## YSc2PtGa3Ge2 [Amm2], neutral H interstitial, 36-atom cell
PBEsol results
DOS near E_F (about ±0.4 eV): 0.410 states/eV per atom

## CuAlSe₂ [P4₂/m]
HSE06 results
theoretical min. direct gap: 4.096 eV
experiment: CuAlSe2 (chalcopyrite, I-42d): band gap = 2.7 eV (298 K)

## Zr₃ZnN [Cmcm], neutral Zr monovacancy (15-fold site), 30-atom simulation cell
BEEF-vdW results
DOS near E_F (about ±0.4 eV): 0.688 states/eV per atom

## orthorhombic perovskite CaCrO₃, (001) face, slab thickness = 7.8 Å
vdW-DF-C09 results
remark: not the ground state
theoretical energy gap: 0.00 eV

## Y₂PtIn [P4/mmm], (110) face, slab thickness = 7.5 Å
HSE06 results
theoretical energy gap: 0.00 eV

## CeMo₂CSi₂ [P4/mmm]
optB86b-vdW results
DOS near E_F (about ±0.4 eV): 1.455 states/eV per atom

## TaO₂F [Imma]
r2SCAN0 results
theoretical energy gap: 5.09 eV
experiment: TaO2F (Pm-3m): optical gap = 4.1 eV (powder, diffuse reflectance)

## LiSO₃F [C2/m], 2D sheet, N = 2 layers
HSE06 results
valence band maximum below the vacuum level: 9.43 eV

## Ag₂GeTe₃ [Imm2], (010) face, slab thickness = 13.1 Å
r²SCAN results
average distance from each atom to its closest neighbor: 2.641 Å
film thickness t from the outermost nuclear positions: 11.14 Å
minimum distance between any two atoms: 2.549 Å

## YPd₂Zn₄ [P4₂/mnm], (100) face, slab thickness = 7.3 Å
HISS results
theoretical energy gap: 0.00 eV

## GeSi3 [P-4m2], neutral Si vacancy (site 5 of 5), 48-atom cell, Si-rich
LDA results
remark: doubtful: it includes the strain energy of another functional's geometry
defect formation energy: 2.72 eV

## YAlSi [P6̄2m], (101̄0) face, slab thickness = 12.1 Å
r²SCAN results
DOS near E_F (about ±0.2 eV): 0.580 states/eV per atom

## MgZn₃Te₄ [P3m1], (112̄0) face, slab thickness = 6.5 Å
r2SCAN+rVV10 results
valence band maximum below the vacuum level: 5.81 eV

## La₂ScPt₃Si₄ [P4̄m2], neutral Sc-on-Pt antisite defect (5-fold site), 30-atom simulation cell
optB88-vdW results
DOS near E_F (about ±0.4 eV): 0.440 states/eV per atom

## LaY₂Ir₇Cu₂ [C2/m]
r²SCAN results
DOS near E_F (about ±0.4 eV): 0.675 states/eV per atom

## Li₂YBiTe₄ [P2/m], Sn at the Bi position, sublattice concentration 1/4
HSE06 results
theoretical largest gap near E_F: 1.150 eV
theoretical electronic gap between occupied and empty levels: 0.000 eV